Computed values

When Li2SrMgF6 (R3) is calculated with r²SCAN, the net magnetic moment is 0.00 μB/atom.
When MgNb6O16 (Cm, monoclinic) is calculated with r²SCAN, the net magnetic moment is 0.00 μB/atom.